{"compound": "gaseous GeCl(OMe)⁻", "system": "doublet, anion of: chloro(methoxo)germanium", "method": "ωB97X-D3(BJ)", "Ge-Cl internuclear distance [Å]": 2.369, "Ge-O internuclear distance [Å]": 1.856, "θ(Cl–Ge–O) [°]": 97}
{"compound": "gaseous GeCl3", "method": "PBE0-D3(BJ)", "r(Ge-Cl) between the central atom and the ligand [Å]": 2.149, "q_IAO of the central Ge [e]": 0.78, "Bader partial charge on the Ge centre [e]": 1.49}
{"compound": "gaseous GeCl3(NSi2H6)⁺", "system": "doublet, cation of: trichloro(disilylamino)germane", "method": "ωB97X-D3(BJ)", "distance between the central Ge atom and a coordinating Cl atom [Å]": 2.086, "Ge-N internuclear distance [Å]": 1.913, "smallest Cl–Ge–Cl bond angle [°]": 114, "largest angle subtended at Ge by two Cl atoms [°]": 115, "θ_min(Cl–Ge–N) [°]": 103, "largest chlorine–germanium–nitrogen bond angle [°]": 107}
{"compound": "gaseous GeCl2(NH3)⁺", "system": "doublet, cation of: amminedichlorogermanium", "method": "ωB97X-D3(BJ)", "distance between the central Ge atom and a coordinating Cl atom [Å]": 2.101, "Ge-N internuclear distance [Å]": 2.035, "angle Cl-Ge-Cl [°]": 115, "θ(Cl–Ge–N) [°]": 100}
{"compound": "gaseous GeCl2(NH2)2⁻", "system": "doublet, anion of: diaminodichlorogermane", "method": "ωB97X-D3(BJ)", "distance between the central Ge atom and a coordinating Cl atom [Å]": 2.419, "distance between the central Ge atom and a coordinating N atom [Å]": 1.864, "angle Cl-Ge-Cl [°]": 168, "θ_min(Cl–Ge–N) [°]": 93, "largest chlorine–germanium–nitrogen bond angle [°]": 94, "angle N-Ge-N [°]": 111}
{"compound": "intermediate in the aqueous cleavage of the Ge-Cl bond of Ge(OH)3-Cl by F⁻", "system": "3 further explicit waters, etchant at 1 mol/L, associative path; at this point: adduct", "method": "B3LYP-D4/C-PCM", "Ge-Cl bond distance (bond to the leaving group) [Å]": 2.405, "new Ge–F bond length [Å]": 1.841, "∠(new ligand–central atom–leaving group) [°]": 180}
{"compound": "first intermediate in the aqueous cleavage of the Ge-Cl bond of Ge(OH)3-Cl by water", "system": "3 further explicit waters, in pure water, associative path; at this point: adduct", "method": "B3LYP-D4/C-PCM", "Ge-Cl bond distance (bond to the leaving group) [Å]": 2.359}
{"compound": "gaseous GeCl2(NMe2)2⁻", "system": "doublet, anion of: dichlorobis(dimethylamino)germane", "method": "ωB97X-D3(BJ)", "distance between the central Ge atom and a coordinating Cl atom [Å]": 2.427, "distance between the central Ge atom and a coordinating N atom [Å]": 1.864, "angle Cl-Ge-Cl [°]": 153, "θ_min(Cl–Ge–N) [°]": 96, "largest chlorine–germanium–nitrogen bond angle [°]": 101, "angle N-Ge-N [°]": 101}
{"compound": "the first transition state in the aqueous cleavage of the Ge-Cl bond of Ge(OH)3-Cl by H2O2 (keeping its O-O bond)", "system": "3 further explicit waters, etchant at 1 mol/L, associative path; at this point: Ge-O forms and H transfer", "method": "B3LYP-D4/C-PCM", "Ge-Cl bond distance (bond to the leaving group) [Å]": 2.273, "magnitude of the imaginary wavenumber [cm-1]": 356, "d(Ge–O) of the forming bond [Å]": 2.034, "forming bond–leaving group bond angle [°]": 176}
{"compound": "gaseous GeCl2(PH3)⁺", "system": "doublet, cation of: dichloro(phosphine)germanium", "method": "ωB97X-D3(BJ)", "distance between the central Ge atom and a coordinating Cl atom [Å]": 2.106, "Ge-P internuclear distance [Å]": 2.404, "angle Cl-Ge-Cl [°]": 113, "θ(Cl–Ge–P) [°]": 101}
{"compound": "gaseous GeCl2(OH)⁻", "system": "singlet, anion of: dichloro(hydroxo)germanium", "method": "ωB97X-D3(BJ)", "distance between the central Ge atom and a coordinating Cl atom [Å]": 2.335, "Ge-O internuclear distance [Å]": 1.829, "angle Cl-Ge-Cl [°]": 95, "θ(Cl–Ge–O) [°]": 96}
{"compound": "gaseous GeCl2(OH)2", "system": "name: dichlorodihydroxygermane", "method": "ωB97X-D3(BJ)", "distance between the central Ge atom and a coordinating Cl atom [Å]": 2.126, "distance between the central Ge atom and a coordinating O atom [Å]": 1.743, "angle Cl-Ge-Cl [°]": 108, "θ_min(Cl–Ge–O) [°]": 109, "largest chlorine–germanium–oxygen bond angle [°]": 112, "angle O-Ge-O [°]": 106}
{"compound": "gaseous GeCl(NH2)3", "method": "PBE0-D3(BJ)", "r(Ge-Cl) between the central atom and the ligand [Å]": 2.188, "r(Ge-N) between the central atom and the ligand [Å]": 1.810, "q_IAO of the central Ge [e]": 1.32, "Bader partial charge on the Ge centre [e]": 2.15}
{"compound": "gaseous GeCl2(CO)⁻", "system": "doublet, anion of: carbonyldichlorogermanium", "method": "ωB97X-D3(BJ)", "distance between the central Ge atom and a coordinating Cl atom [Å]": 2.283, "Ge-C internuclear distance [Å]": 2.230, "θ_min(C–Ge–Cl) [°]": 92, "largest carbon–germanium–chlorine bond angle [°]": 93, "angle Cl-Ge-Cl [°]": 99}
{"compound": "first transition state in the aqueous cleavage of the Ge-Cl bond of Ge(OH)3-Cl by water", "system": "3 further explicit waters, in pure water, associative path; at this point: Ge-O forms", "method": "B3LYP-D4/C-PCM", "Ge-Cl bond distance (bond to the leaving group) [Å]": 2.204, "magnitude of the imaginary wavenumber [cm-1]": 49, "d(Ge–O) of the forming bond [Å]": 2.580, "forming bond–leaving group bond angle [°]": 172}
{"compound": "first-order saddle point along the gas-phase silylation pathway from GeCl₄ + SiHCl₃ to GeCl₃SiCl₃ + HCl", "system": "singlet path", "method": "ωB97X-D3(BJ)", "Ge-Cl distance (breaking bond) [Å]": 2.53, "Mayer bond order of the breaking Ge–Cl bond": 0.53, "H-Si distance (breaking bond) [Å]": 1.76, "Mayer bond order of the breaking H–Si bond": 0.35, "bond-forming Ge···Si distance [Å]": 2.75, "Mayer's bond order for the nascent germanium-silicon bond": 0.44}